DFT results

* Hf3ZrO8 (P-42m), +1% uniaxial strain along [001]: PBE mean ε_trans -0.094 %
* intermetallic Zr4CoAu (I422, tetragonal): EAM (force field) average volume per atom 20.5 Å³/atom
* AuGaH4 (gold gallium hydride) (Cmmm, orthorhombic): r²SCAN+rVV10 average volume per atom 11.2 Å³/atom
* ordered ZnS0.5Se0.5 (P3m1, trigonal), (0001) plane strained biaxially by +2.4%: HSE06@PBE theoretical bandgap 2.52 eV
* W2SeTe3 (P3m1), +3.6% biaxial strain in the (0001) plane: LDA average volume per atom 24.0 Å³/atom
* Mg2 S3 Se1 Zn2 (P3m1, trigonal): HSE06@PBE theoretical min. direct gap 2.904 eV
* Hf3 N2 O3 (Cmcm, orthorhombic), at a pressure of 2 GPa: PBE lattice constant a 4.033 angstrom, unit-cell parameter b 10.50 angstrom, unit cell dimension c 10.52 angstrom, density 9.117 g/cc, average nearest-neighbor distance 2.086 angstrom, shortest Hf nearest-neighbour distance 2.065 angstrom
* intermetallic Eu6CdIn (P-6m2, hexagonal): PBEsol largest on-site spin moment 7.009 μB
* Ag2GaAlO4 (silver gallium aluminum oxide) (P-3m1, trigonal): SevenNet-l3i5 (machine-learned potential) C44 15.85 GPa, VRH Poisson's ratio 0.350
* ordered ScGe0.5Si0.5 (Amm2, orthorhombic): PBEsol lattice constant a 3.687 angstrom, unit-cell parameter b 3.964 angstrom, unit cell dimension c 9.913 angstrom, density 4.370 g/cc, average nearest-neighbor distance 2.623 angstrom, shortest Sc nearest-neighbour distance 2.728 angstrom
* Mn2TeSe (P3m1): PBEsol (remark: doubtful) ΔEf 0.00 eV/atom
* H2 O6 Te1 Zr1 (R-3, rhombohedral), at a pressure of 4 GPa: PBE average volume per atom 9.3 Å³/atom